Computed values

[r²SCAN with spin–orbit coupling] IrSbSe [Pca2₁, no. 29], mobile electrons (remark: The undoped crystal's own electrons and holes change the coefficient by 10 μV/K or more up to 10¹⁸ per cm³ at 900 K, and the second set's often at heavier doping and lower temperature too. Those values hang on the gap, and on giving electrons and holes the same relaxation time. r2SCAN usually makes a gap too narrow. HSE06 gives these bands a gap of 1.55 eV): Seebeck coefficient at 900 K (doping 1e+18 per cm³) = -575 μV/K, Seebeck coefficient at 900 K (doping 1e+19 per cm³) = -422 μV/K, Seebeck coefficient at 900 K (doping 1e+20 per cm³) = -241 μV/K, Seebeck coefficient at 900 K (doping 1e+21 per cm³) = -134 μV/K